DFT results

Crystal  System  Theory  Remark  Result
monoclinic HfO2  Ir_i center, net spin 2 μB at charge +5 and 1 μB at charge +4  hybrid DFT (HSE06)  an unsure charge correction; such values missed their lab check  relaxation energy (charge +5, from the geometry of charge +4) 0.86 eV; Huang Rhys factor (charge +5, from the geometry of charge +4) 22; effective phonon energy (charge +5, along the +5/+4 configuration coordinate) 30 meV; relaxation energy (charge +4, from the geometry of charge +5) 0.93 eV; Huang Rhys factor (charge +4, from the geometry of charge +5) 24; effective phonon energy (charge +4, along the +5/+4 configuration coordinate) 31 meV
diamond cubic Si  Zn_Si center, net spin 1 μB at charge -1 and 0 μB at charge -2  DFT (r2SCAN)  this level is far from its measurements; such values missed their lab check  relaxation energy (charge -1, from the geometry of charge -2) 0.04 eV; Huang Rhys factor (charge -1, from the geometry of charge -2) 2.0; effective phonon energy (charge -1, along the -1/-2 configuration coordinate) 21 meV; relaxation energy (charge -2, from the geometry of charge -1) 0.07 eV; Huang Rhys factor (charge -2, from the geometry of charge -1) 2.6; effective phonon energy (charge -2, along the -1/-2 configuration coordinate) 25 meV